| crystal | symmetry | system | theory | remark | result |
|---|---|---|---|---|---|
| Ti2WCr3 | P4/mmm | - | BEEF-vdW | - | density of states within about 0.2 eV of the Fermi energy 1.167 states/eV per atom; spin polarization around the Fermi energy -29.85 %; max. atomic spin moment m_s 1.419 μ_B |
| tetragonal Al2Co3 | No. 123 | +1.5% biaxial strain in the (001) plane | DFT (PBEsol) | - | density of states within about 0.2 eV of the Fermi energy 0.746 states/eV per atom; spin polarization around the Fermi energy -38.10 %; max. atomic spin moment m_s 1.776 μ_B; MCA energy (positive for easy-axis anisotropy) -0.008 meV per atom; MCA energy density (+ easy axis, − easy plane) -0.120 MJ/m³; local orbital moment on the most magnetic species 0.029 μ_B |
| A15 niobium stannide | - | +0.8% uniaxial strain along [001] | DFT (PBEsol) | - | density of states within about 0.2 eV of the Fermi energy 1.372 states/eV per atom; E_strained − E_unstrained -0.955 meV per atom; uniaxial normal stress (compression negative) 0.220 GPa |
| monoclinic Ag7Zn3 | No. 12 | -1% biaxial strain in the (001) plane | hybrid DFT (HSE06) | - | density of states within about 0.2 eV of the Fermi energy 0.226 states/eV per atom; E_strained − E_unstrained 1.169 meV per atom; mean in-plane stress σ_∥ (positive = tensile) -1.088 GPa |
| monoclinic Al3InLa4 | No. 12 | - | rev-vdW-DF2 | - | density of states within about 0.2 eV of the Fermi energy 0.572 states/eV per atom |
| Nb2Ti3V4 | P-3m1 | +2% biaxial strain in the (0001) plane | r²SCAN+SOC | - | density of states within about 0.2 eV of the Fermi energy 1.084 states/eV per atom; E_strained − E_unstrained 7.121 meV per atom; mean in-plane stress σ_∥ (positive = tensile) 3.732 GPa |
| hexagonal CuP2Ti6 | No. 189 | - | DFT (PBEsol) | - | density of states within about 0.2 eV of the Fermi energy 0.828 states/eV per atom; Voigt–Reuss–Hill shear modulus 91.41 GPa; isotropic Young's modulus in the Voigt–Reuss–Hill (VRH) scheme 230.1 GPa; c11 287.9 GPa; c12 105.8 GPa; c13 105.6 GPa |
| orthorhombic Ga3Sn5 | No. 47 | - | DFT (PBEsol) | doubtful: it relaxed to a cell whose proportions differ from the given one's by over 8% | density of states within about 0.2 eV of the Fermi energy 0.428 states/eV per atom |
| hexagonal Sb2Tl | No. 191 | - | DFT (LDA) | - | density of states within about 0.2 eV of the Fermi energy 0.494 states/eV per atom |
| MgAu5 | P-62m | - | DFT (LDA) | - | density of states within about 0.2 eV of the Fermi energy 0.277 states/eV per atom |
| Sc2CdGa2 | P4/mbm | - | DFT (r2SCAN) | - | density of states within about 0.2 eV of the Fermi energy 0.589 states/eV per atom |
| tetragonal Al4Ru5W | No. 123 | - | DFT (PBEsol) | - | density of states within about 0.2 eV of the Fermi energy 0.728 states/eV per atom; Voigt–Reuss–Hill shear modulus 111.8 GPa; isotropic Young's modulus in the Voigt–Reuss–Hill (VRH) scheme 289.4 GPa; c11 338.9 GPa; c12 167.7 GPa; c13 186.7 GPa |